We ran N12 on a neutral La vacancy defect in LaHCl2 (R3m) (28 atoms per supercell) (remark: doubtful) and found that its calculated widest gap in the density of states around E_F is 1.158 eV. When Sr2CuP2O8 (C2/m) is calculated with DFT (r2SCAN) (remark: not the ground state), the magnetic moment per atom is 0.08 μ_B/atom.